Calculated properties

sodium lutetium oxide NaLuO2 (#166), gap: HSE06, wavelength: 589, thickness: 500 / r2SCAN with independent particles and HSE06's gap, at 589 nm / n at 589 nm (for ħω < direct E_g): 1.86 / birefringence Δn at 589 nm for a photon energy below the direct gap: 0.095